Formula & Space group & Case & Theory & Remark & Longitudinal wave velocity of the polycrystalline aggregate [km/s] & Polycrystalline shear wave velocity [km/s] & Debye temperature (elastic) [K] \\
\hline
monoclinic Co2 Mn1 Ni2 Pt5 & P2/m & - & DFT (PBEsol) & - & 4.881 & 2.607 & 367.5 \\
cubic Ni1 Sb1 Sc1 & F-43m & in the LuNiSb lattice & SevenNet-0 (machine-learned potential) & - & 4.272 & 2.071 & 253.0 \\
cubic Al2 Co1 & Fm-3m & - & PET-OMat-S (machine-learned potential) & - & 6.528 & 3.274 & 442.3 \\
cubic Ca1 S3 Ti1 & Pm-3m & - & SevenNet-l3i5 (machine-learned potential) & - & 6.457 & 3.033 & 365.3 \\
cubic Li1 Ni1 Sn1 Y1 & F-43m & - & PET-OMat-S (machine-learned potential) & - & 4.881 & 2.896 & 367.2 \\
cubic Ge1 Sc2 Te4 & Fd-3m & - & SevenNet-0 (machine-learned potential) & - & 3.095 & 1.224 & 129.0 \\
cubic O1 Pb1 Ti3 & Pm-3m & - & SevenNet-0 (machine-learned potential) & - & 5.563 & 2.421 & 329.2 \\
tetragonal Ag3 V1 & I4/mmm & - & DFT (PBEsol) & not the ground state & 4.229 & 2.086 & 275.1 \\